Simulation summary

[PBE] Bi2P2Te2S (space group P2/m) (remark: doubtful: it includes the strain energy of another functional's geometry): energy of mixing from Bi2P2Te3 and Bi2P2S3 in the R-3m structure = 4.224 meV/atom